DFT results

C5H4N2O2 (P21/m) | HSE06+D3(BJ) (remark: doubtful) | CBM effective mass: 2.72 m0
monoclinic Ga4TaNb3O16 (C2, #5), -3.6% uniaxial strain along [001] | DFT-PBEsol | CBM effective mass: 1.15 m0
AlGaTe2 (Cm), +3% biaxial strain in the (001) plane, other dimensions held | DFT (LDA) | CBM effective mass: 0.10 m0
C6H7NO3 (P21/m) | r2SCAN+D3(BJ) | CBM effective mass: 2.78 m0
La4SnPbO10 (P2/m) | r2SCAN+rVV10 | CBM effective mass: 0.46 m0
Cs2AgCuTe2 (P-6m2) | DFT-r2SCAN | CBM effective mass: 0.12 m0
monoclinic C14H24Sn2 (C2/m, #12), on the lattice of C14H24Ge2 | r2SCAN+rVV10+SOC (remark: doubtful) | CBM effective mass: 2.01 m0
monoclinic LiLu2NbO6 (P2_1/c, #14), +1.6% biaxial strain in the (010) plane, other dimensions held | HISS+SOC | CBM effective mass: 1.39 m0
orthorhombic Ta2MoO8 (Cmm2, #35), +2.4% biaxial strain in the (100) plane | DFT-r2SCAN (remark: doubtful) | CBM effective mass: 3.63 m0
Ba2Ti2SnO8 (C2/m) | DFT-PBEsol (remark: doubtful) | CBM effective mass: 2.50 m0
W4SeTe7 (Pm) | vdW-DF-cx | CBM effective mass: 0.61 m0
orthorhombic ZnTe (Pnma, #62), at 0.5 GPa | DFT-r2SCAN | CBM effective mass: 0.29 m0; vs measured: ZnTe (F-43m) at ambient pressure: electron mass 0.12 m_e (average weighted mass)
monoclinic HgN3 (P2_1/c, #14), at 0.5 GPa | rev-vdW-DF2 | CBM effective mass: 1.60 m0
β-cristobalite SiO2 (I-42d, #122), +4.5% shear strain between [100] and [001] | DFT-HSE06 | CBM effective mass: 0.56 m0; vs measured: SiO2 (amorphous): electron mass 0.5 m_e (film, tunnelling effective mass, thermally grown thin oxide, Fowler-Nordheim tunnelling)
CdZn4S2Se3 (R3m), -2.4% biaxial strain in the (0001) plane | optPBE-vdW | CBM effective mass: 0.12 m0
tetragonal BaAgPS4 (I-4, #82) | DFT-r2SCAN (remark: doubtful: it relaxed to a cell whose proportions differ from the given one's by over 8%) | CBM effective mass: 3.15 m0
monoclinic CH7N7O4 (Pc, #7) | rVV10 (remark: doubtful) | CBM effective mass: 5.92 m0
tetragonal Rb2NbSeCl5 (I4mm, #107) | DFT-r2SCAN (remark: doubtful) | CBM effective mass: 2.06 m0
trigonal NaCuCdS2 (P3m1, #156) | r2SCAN+rVV10 | CBM effective mass: 0.17 m0
monoclinic SnGe3Se3Te (Pm, #6), +1.12% shear strain between [010] and [100] | GLLB-SC | CBM effective mass: 0.44 m0
orthorhombic CsAgZnSe2 (Cmme, #67), on the lattice of CsAuZnSe2 | r2SCAN+D4 | CBM effective mass: 0.29 m0
orthorhombic Au3NbS2Se2 (Cmm2, #35) | MN12-L | CBM effective mass: 0.20 m0
orthorhombic CsNaBi2Ti4O12 (Amm2, #38), -1.5% biaxial strain in the (001) plane, other dimensions held | DFT-PBEsol | CBM effective mass: 0.50 m0
monoclinic RbKS5 (Cm, #8), on the lattice of RbKSe5 | DFT (LDA) | CBM effective mass: 1.36 m0